Crystal  Symmetry  System  Method  Remark  Electron affinity [eV]
ordered MoSe1.6Te0.4  Cm  nanosheet, N = 2 layers  r2SCAN+D3(BJ)  -  3.92
ordered CdSe0.5Te0.5 (100)  P4/nmm  d_slab = 8.3 Å  HSE  doubtful: this k-mesh is coarse for a metal  3.61